tetragonal Li2BeGeSe4 [I-4, tetragonal]
functional: AM05
electron effective mass m*: 0.70 m0

monoclinic Ir4YBiO12 [C2/m, monoclinic]
functional: PBEsol
net magnetization: 0.20 μ_B/atom

hexagonal Nb3V2N5 [P-6m2, hexagonal], arsenic substituting for nitrogen (next to 3 Nb and 3 V), 1 out of 20
functional: HSE06
near-Fermi-level density of states (DOS, window half-width ≈ 0.4 eV): 0.079 states/eV per atom

tetragonal Cd4MnS4Se [I-4, tetragonal]
functional: HSE06
cell volume per atom: 25.5 Å³ per atom

tetragonal TiNb7 [I4/mmm, tetragonal], chromium substituting for niobium (site 2 of 3), 1 out of 28
functional: PBEsol
near-Fermi-level density of states (DOS, window half-width ≈ 0.4 eV): 1.462 states/eV per atom

monoclinic ScNi8P2 [C2/m, monoclinic], (001) face, film thickness 20.2 Å
functional: MACE-MPA-0 (machine-learned potential)
specific surface energy: 2.08 J m-2

orthorhombic Ti3Ru [Immm, orthorhombic]
functional: r2SCAN
cell parameter a: 3.099 Å
cell length b: 4.484 Å
c: 9.024 Å
D_calc: 6.480 g/cc
avg. NN distance r_NN: 2.613 Å
minimum interatomic distance: 2.575 Å

monoclinic ordered Sn0.4Si0.2Ge0.4 [C2/m, monoclinic], (010) face, film thickness 5.7 Å
functional: r2SCAN
specific surface energy: 0.55 J m-2

tetragonal Cs3H2F [I4/mmm, tetragonal], (100) face, film thickness 8.7 Å
functional: HSE06
calculated lowest direct band-gap energy E_dir: 2.895 eV

tetragonal aluminum antimonide (AlSb) [P4_2/mnm, tetragonal], (101) face, film thickness 11.3 Å
functional: HISS+SOC
ionization energy: 5.36 eV
observed: AlSb (F-43m): ionisation energy 5.2 eV

FePtNi2 [I-4m2], (100) surface, 3.6 Å film
functional: PET-OMat-S (machine-learned potential)
specific surface energy: 2.23 J m-2

orthorhombic bismuth manganite, (001) face, film thickness 10.8 Å
functional: r2SCAN
ionization energy: 4.59 eV